DFT results

Q: What does SOGGA11 give for tetragonal Ti5Se4 [I4/m]?
A: The DOS within ~0.4 eV of EF is 0.804 states/eV per atom.

Q: What does LDA give for substitutional aluminum on the gallium site in monoclinic Y2GaTe [C2/c] (1-in-10 replacement)?
A: The DOS within ~0.4 eV of EF is 0.607 states/eV per atom.

Q: What does r²SCAN+SOC give for a neutral Mg vacancy (next to 1 Au, 5 La, 4 Mg and 2 Ni) in Mg4La2NiAu [Amm2] (32-atom cell)?
A: The DOS within ~0.4 eV of EF is 0.629 states/eV per atom.

Task: estimate the HSEsol result for a neutral Pt vacancy (next to 4 Pt and 8 Zn) in Pt3AuZn2 [P4/mmm] (24-atom cell).
Answer: DOS within ~0.4 eV of EF 0.260 states/eV per atom

Task: estimate the MS-PBEl result for substitutional cobalt on the ruthenium site in tetragonal TiRuAl5 [P4/mmm] (1-in-4 replacement).
Answer: DOS within ~0.4 eV of EF 0.409 states/eV per atom

Task: estimate the r²SCAN result for neutral interstitial carbon in tetragonal WCrCo2 [P4/mmm] (32-atom supercell).
Answer: DOS within ~0.4 eV of EF 0.791 states/eV per atom

Q: What does PBEsol give for tetragonal Ba2Au3Sn4Bi [P-4m2]?
A: The DOS within ~0.4 eV of EF is 0.368 states/eV per atom.

Task: estimate the HSEsol result for Ta substituting for Zr (site 3 of 3) in Hf3Zr5N8 [R-3m] (1 in 10).
Answer: DOS within ~0.4 eV of EF 0.263 states/eV per atom

Task: estimate the vdW-DF result for substitutional antimony on the iridium site in cubic Ba2Ir3O9 [I23] (1-in-6 replacement).
Answer: DOS within ~0.4 eV of EF 0.490 states/eV per atom

Task: estimate the rev-vdW-DF2 result for monoclinic Sr2Pd2CuGe3 [Pm].
Answer: DOS within ~0.4 eV of EF 0.542 states/eV per atom

Q: What does N12 give for Ga substituting for Ge in ZnGeAs2 [P-4m2] (1 in 8) (remark: doubtful)?
A: The DOS within ~0.4 eV of EF is 0.229 states/eV per atom.

Q: What does mBEEF give for triclinic Y6SbP2Se3 [P-1]?
A: The DOS within ~0.4 eV of EF is 0.314 states/eV per atom.

Task: estimate the r²SCAN result for a neutral Te interstitial in Ag3Te [C2/m] (32-atom cell).
Answer: DOS within ~0.4 eV of EF 0.249 states/eV per atom

Q: What does WC give for a neutral ruthenium monovacancy (next to 1 Ag, 9 Al and 4 Ru) in orthorhombic Ru2NiAgAl6 [Amm2] (30-atom supercell)?
A: The DOS within ~0.4 eV of EF is 0.268 states/eV per atom.

Q: What does LDA give for a neutral germanium-on-yttrium antisite in monoclinic YGe [C2/c] (32-atom supercell)?
A: The DOS within ~0.4 eV of EF is 0.572 states/eV per atom.

Task: estimate the r²SCAN-L result for lutetium on a lattice site in gray tin (Sn) (Lu doping level: 12.5%).
Answer: DOS within ~0.4 eV of EF 0.669 states/eV per atom

Task: estimate the optB88-vdW result for platinum on a lattice site in fcc Ag (Pt doping level: 12.5%).
Answer: DOS within ~0.4 eV of EF 0.260 states/eV per atom

Q: What does HSEsol give for a neutral carbon monovacancy in trigonal Ti6CN [P-31c] (48-atom supercell) (remark: doubtful: the average over energy may be far from the value at the Fermi level itself, and can even change the other way)?
A: The DOS within ~0.4 eV of EF is 0.524 states/eV per atom.

Task: estimate the r²SCAN+D3(BJ)-ATM result for substitutional lutetium on the lanthanum site in orthorhombic La2Pt3GaSi4 [C222] (1-in-6 replacement).
Answer: DOS within ~0.4 eV of EF 0.304 states/eV per atom

Q: What does HSE06 give for orthorhombic PdPt3Ge2 [Pmc21]?
A: The DOS within ~0.4 eV of EF is 0.147 states/eV per atom.

Q: What does vdW-DF-cx give for tetragonal ScZr4Zn5 [P4/mmm]?
A: The DOS within ~0.4 eV of EF is 0.685 states/eV per atom.

Q: What does rev-vdW-DF2 give for a neutral S vacancy (next to 1 Nb and 2 Sn) in NbMoSn2S8 [Pmm2] (24-atom cell)?
A: The DOS within ~0.4 eV of EF is 0.262 states/eV per atom.

Task: estimate the SG4 result for a neutral copper monovacancy (site 3 of 3) in trigonal Ti5Cu3Al2 [P3m1] (40-atom supercell).
Answer: DOS within ~0.4 eV of EF 0.892 states/eV per atom

Task: estimate the HISS result for orthorhombic MoPt2Si3 [Pmc21].
Answer: DOS within ~0.4 eV of EF 0.139 states/eV per atom

Task: estimate the r²SCAN result for triclinic Mn6Al11Tl [P-1] (dopants far apart) (remark: not the ground state).
Answer: DOS within ~0.4 eV of EF 0.471 states/eV per atom, spin polarization near EF -27.60 %, total spin magnetic moment of the cell 30.25 μB, maximum local spin moment 3.001 μB and binding energy Eb of the defect pair (negative for attraction) -0.079 eV

Task: estimate the r²SCAN+D3(BJ)-ATM+SOC result for orthorhombic HfAgZn14 [Amm2].
Answer: DOS within ~0.4 eV of EF 0.282 states/eV per atom

Task: estimate the rev-vdW-DF2 result for trigonal TaSn4S7Se3 [P3m1].
Answer: DOS within ~0.4 eV of EF 0.179 states/eV per atom

Task: estimate the HSE06 result for substitutional gold on the palladium site in orthorhombic Mg2YPd [Cmcm] (1-in-6 replacement).
Answer: DOS within ~0.4 eV of EF 0.460 states/eV per atom

Q: What does r²SCAN give for a neutral cobalt-on-magnesium antisite (next to 12 Co, 3 Mg and 1 Nb) in trigonal Mg3NbCo8 [P3m1] (36-atom supercell)?
A: The DOS within ~0.4 eV of EF is 0.846 states/eV per atom, the spin polarization near EF is -49.88 %, the total spin magnetic moment of the cell is 39.08 μB and the maximum local spin moment is 1.998 μB.

Q: What does HSE06 give for Pd substituting for Ir in MoIr3 [P63/mmc] (1 in 18)?
A: The DOS within ~0.4 eV of EF is 0.492 states/eV per atom.

Q: What does r²SCAN give for neutral interstitial hydrogen in tetragonal Nb8Pd [I4/mmm] (27-atom supercell)?
A: The DOS within ~0.4 eV of EF is 0.824 states/eV per atom.

Task: estimate the HSE06 result for monoclinic Nb5Ru6Pt [C2/m].
Answer: DOS within ~0.4 eV of EF 0.436 states/eV per atom